{"compound": "loss of one Cl atom from adsorbed NbCl2 to the surface, forming NbCl* and Cl*, on Si-terminated NbSi2(10-12)", "method": "rev-vdW-DF2", "remark": "this method missed its lab check; the surface itself rearranges; the saddle has no imaginary mode on a rigid slab", "intrinsic activation energy of the surface step, from the adsorbed reactant [eV]": 0.34}
{"compound": "the gas-phase ion-pair formation e⁻ + InF2(OH) → InF2⁺ + OH⁻ + e⁻", "method": "ωB97M-V//ωB97X-D3(BJ)", "remark": "not checked against measurements", "thermodynamic threshold energy at 0 K [eV]": 10.68}
{"compound": "self-trapped holes (a peroxide at charge +2) in amorphous In-Ga-Zn oxide (In:Ga:Zn = 4:2:3)", "system": "on atoms within a few Å of an O site at the top of the valence band, originally bonded to Zn at 1.93 Å, Zn at 2.02 Å, In at 2.06 Å, Fermi level at the conduction band minimum, against the perfect film", "method": "HSE06", "remark": "a learned potential made the glass; not checked against measurements, and a related check on crystals missed; one site in one model", "charged-state formation energy (q = +2) [eV]": 2.86}
{"compound": "β-gallium oxide", "space_group": "C2/m, no. 12", "system": "point defect Vac_Ga, charge +1, spin 1, on the Ga site with 4 O at a mean 1.84 Å, about C1 symmetry, nucleus: Ga with 5 O at 1.88 to 2.05 Å, part of the defect, 3.5 Å from the atom with the most spin", "method": "DD-PBE0 on HSE06 geometries", "remark": "a lower, rearranged state exists; the state is in doubt; the isotropic part lacks core polarization", "gallium-69 contact hyperfine constant [MHz]": -2.85, "axial hyperfine coupling constant b of ⁶⁹Ga (with A∥ = a + 2b) [MHz]": 0.40}
{"compound": "cyclo[CH(SiH3)CHCHCHCH]* ⟶ (Cp)* + SiH3* on TaSi2(10-12) with Si termination", "method": "RPBE//rev-vdW-DF2", "remark": "an adsorbed state has a lower form, perhaps behind a barrier", "intrinsic activation energy of the surface step, from the adsorbed reactant [eV]": 0.21}
{"compound": "Mo (molybdenum)", "space_group": "Im-3m, no. 229", "system": "freestanding 1.78-nm-thick (110)-oriented thin film, 8 atomic planes, ordered array of 7.1 F adatoms per nm² on the upper surface, at 300 K, current flow in the [001] direction", "method": "PBEsol on rescaled r²SCAN geometries", "remark": "not checked against measurements", "ballistic conductance per unit width for a Fermi level shift of -0.2 eV [G₀/nm]": 24.5, "ballistic conductance per unit width for a Fermi level shift of -0.1 eV [G₀/nm]": 25.1, "ballistic conductance per unit width for a Fermi level shift of +0.1 eV [G₀/nm]": 24.7, "ballistic conductance per unit width for a Fermi level shift of +0.2 eV [G₀/nm]": 25.6}
{"compound": "interstitial F at the coincidence interface of Al3Sc(111) with O-terminated α-quartz SiO2(0001)", "system": "0.87 nm² of interface per solute atom, surface cell ratio 3:4, relative rotation 30°, residual SiO2 strain 1.7% / 1.7%", "method": "RPBE", "remark": "not checked against measurements; an idealized interface, with no sites tried inside the SiO2; the partner has distorted; a lower structure may exist", "ΔE_seg for the preferred segregation site, vs an interstitial site in bulk Al3Sc (<0 = bound) [eV]": -3.32}
{"compound": "P-4m2 Si3Ge with 2.5×10²⁰ As atoms/cm³ occupying 0.694% of the Si positions", "system": "ordered alloy, periodic array of neutral dopants, site beside 2 Si and 2 Ge, at the undoped r2SCAN lattice, site symmetry mm2, no spin-orbit coupling", "method": "TASK on r²SCAN geometries", "remark": "not checked against measurements; another form is close in energy, and other methods may prefer it", "electron Fermi energy (EF − Ec) from the unperturbed host band structure at the same carrier concentration [eV]": 0.297, "density of states at the Fermi energy for a rigid-band model of the pristine host with equal electron density [per eV per cm³]": 2.2e+21}
{"compound": "polar orthorhombic (Pca21) Hf0.5Zr0.5O2 with Mg on 3.12% of the cation sites and compensating vacancies on 1.56% of the O sites", "system": "(001) film at -2% biaxial strain, one quasi-random Zr16Hf15MgO63 cell", "method": "r²SCAN+rVV10", "remark": "not checked against measurements", "unit-cell dimension a [Å]": 5.137, "b lattice parameter [Å]": 4.937, "c-axis lattice parameter [Å]": 5.142}
{"compound": "wurtzite Al0.67Sc0.33N doped with 8.33% B on the cation sites", "system": "(0001)-oriented film at +3% biaxial strain, single Al28Sc16B4N48 special quasirandom structure, monodomain", "method": "LDA", "remark": "not checked against measurements", "elastic stiffness C11 [GPa]": 282, "elastic stiffness C12 [GPa]": 144, "elastic stiffness C13 [GPa]": 136, "elastic stiffness C33 [GPa]": 117, "elastic stiffness C44 [GPa]": 122}
{"compound": "non-crystalline ZrO2 layer over a non-crystalline Al2O3 underlayer", "system": "O vacancy (charge +2; 0.6 Å into the amorphous ZrO2 from the interface; nearest its centre are O at 1.7 Å, Al at 2.1 Å and Zr at 2.1 Å) in a stack", "method": "PBEsol on HSE06 geometries", "remark": "atoms' shifts narrowly missed their lab check; one small model of the interface; includes a wider rearrangement of the stack", "defect-induced initial-state ΔEB(O 1s) for one atom at a distance of 3.7 Å from the defect center [eV]": 0.57, "defect-induced initial-state ΔEB(O 1s) for one atom at a distance of 3.8 Å from the defect center [eV]": 0.50, "defect-induced initial-state ΔEB(O 1s) for one atom at a distance of 3.9 Å from the defect center [eV]": 0.63, "defect-induced initial-state ΔEB(Zr 3d) for one atom at a distance of 4.0 Å from the defect center [eV]": 0.43}
{"compound": "isolated Mo⁰–W⁰ atom pair", "system": "sign convention: + for a positive W end, state: lowest found", "method": "scalar-relativistic r²SCAN", "net electric dipole at a pair distance of 0.8 Å [D]": -0.11, "net electric dipole at a pair distance of 0.9 Å [D]": -0.40, "net electric dipole at a pair distance of 1 Å [D]": -0.49, "net electric dipole at a pair distance of 1.1 Å [D]": -0.55, "net electric dipole at a pair distance of 1.2 Å [D]": -0.63, "net electric dipole at a pair distance of 1.3 Å [D]": -0.82}